1. PtCdInZn (P4mm): MACE-MPA-0 (machine-learned potential) cell volume per atom 18.8 A^3/atom
2. Mn2Co4HgGe (No. 166): PBE formation energy from the elements 0.04 eV/atom
3. Zr2CIn MAX phase: PBEsol density 7.166 g/cm³, mean nearest-neighbour (NN) spacing 2.500 angstrom, a 3.330 angstrom, unit-cell parameter c 14.93 angstrom, mean In-site bond distance (CN = 12) 3.242 angstrom [lab value: density = 7.1 g/cm³ (theoretical density from lattice parameters), a = 3.34, c = 14.91 Å (MAX phase)]
4. Ga2B2N3As (Pmm2), at 3 GPa: rVV10 harmonic mean of the directional hole effective masses 1.180 m₀
5. Bi (P63/mmc): LAK (remark: doubtful: it includes the strain energy of another functional's geometry) total-energy difference E − E_C2/m 216.8 meV/atom
6. rutile (TiO2): PBEsol total-energy difference E − E_Pbca 12.91 meV/atom
7. PdNi7 (No. 12): LDA (remark: doubtful: it includes the strain energy of another functional's geometry) formation energy from the elements 0.04 eV/atom
8. PbSi7C4Ge4 (No. 156): LDA electronic density of states near the Fermi level (within about 0.4 eV) 0.258 states/eV per atom
9. Sr2TiSnO6 (No. 123): r²SCAN (remark: doubtful: it includes the strain energy of another functional's geometry) formation energy from the elements -2.99 eV/atom
10. YLuCl6, nanosheet, under an in-plane biaxial strain of +3%: HSE06@PBE E_vac − E_VBM 9.37 eV
11. Re2CoSi (No. 216), constrained to the Mn2CoSi lattice: PBE electronic density of states near the Fermi level (within about 0.2 eV) 0.775 states/eV per atom, average band velocity magnitude at EF 2.763 10⁵ m/s, spin polarisation in the vicinity of the Fermi level -18.18 %, stiffness matrix element C11 509.6 GPa, stiffness matrix element C12 604.4 GPa, stiffness matrix element C44 163.5 GPa
12. PtAgCu2 (C2/m): PBE electronic density of states near the Fermi level (within about 0.2 eV) 0.363 states/eV per atom, average band velocity magnitude at EF 7.185 10⁵ m/s
13. Li2TiWO6 (R3): PBE harmonic mean of the directional hole effective masses 1.890 m₀
14. ordered Hg0.5Zn0.5S (No. 156): GLLB-SC effective mass of electrons 0.11 m₀
15. MgZnMn3O8 (No. 186): PBE+U a 5.845 angstrom, unit-cell parameter c 9.344 angstrom
16. ZrHfO4 (I-4m2), +1.5% biaxial strain in the (001) plane: PBE calculated band gap 3.93 eV
17. ordered W0.5Mo0.5S2, nanosheet: PBE calculated band gap 1.71 eV
18. MoSn2 (No. 180): LDA Hill-averaged shear modulus GH 83.47 GPa, VRH Young's modulus 210.4 GPa, stiffness matrix element C11 251.0 GPa, stiffness matrix element C12 77.62 GPa, stiffness matrix element C13 93.79 GPa
19. Rb2SbBr6 (No. 225), ε_biax = -2% in the (001) plane: PBEsol density 4.368 g/cm³, mean nearest-neighbour (NN) spacing 2.896 angstrom, shortest center-to-vertex distance in the Sb coordination polyhedron 2.667 angstrom, d_max from Sb to its first coordination shell 2.687 angstrom, ε⊥ (normal to the (001) plane) 2.190 %
20. Sr7CaTi8O24 (No. 221), ε_biax = +1% in the (111) plane: PBE harmonic mean of the directional hole effective masses 1.211 m₀, strain energy 2.389 meV/atom, mean in-plane stress σ∥ (positive = tensile) 3.357 GPa
21. FeAl (Pm-3m), +2.4% biaxial strain in the (001) plane, other dimensions held: CHGNet 0.3.0 (machine-learned potential) strain energy 11.00 meV/atom, mean in-plane stress σ∥ (positive = tensile) 6.383 GPa
22. Hf5Nb3C8 (No. 123), ε_biax = -1.5% in the (100) plane: PBEsol (remark: doubtful) strain energy 10.39 meV/atom
23. Ga2TeSe (P-3m1), -3.6% uniaxial strain along [0001]: r²SCAN+D4 cell volume per atom 26.9 A^3/atom
24. AgKBr2 (P4/mmm): HSE06@PBE calculated band gap 1.76 eV